Task: estimate the r2SCAN molecular dynamics result for the recoil ejection of Mg from the surface of initially bare MgO(100), then modified (O replaced by 2 F: 2.8 per nm²) (kick along the outward normal to the Mg atom, which has 4 Mg-F bonds to the surface and is outermost, 1.41 nm² cell at 0 K, one trajectory after a recoil of 16.22 eV).
Answer: rise of the Mg (at 4.79 fs) 0.54 Å, rise of the Mg (at 9.8 fs) 1.08 Å, rise of the Mg (at 14.41 fs) 1.52 Å, rise of the Mg (at 20.87 fs) 2.05 Å, rise of the Mg (at 28.7 fs) 2.58 Å and rise of the Mg (at 36.25 fs) 3.03 Å